DFT results

- titanium carbosilicide (Ti$_3$SiC$_2$) (No. 194), rhenium diffusing by the vacancy mechanism, substituting for Si, as a complex with a vacant Si site: DFT (r2SCAN) Q$_{Bader}$(Re), lowest-energy state -1.21 e, magnetic moment of Re in the lowest-energy state 0 Bohr magnetons, relaxation volume in the lowest-energy state 5.3 Å³, shortest Re-Ti distance in the lowest-energy state 2.74 Å, shortest Re-Si distance in the lowest-energy state 2.75 Å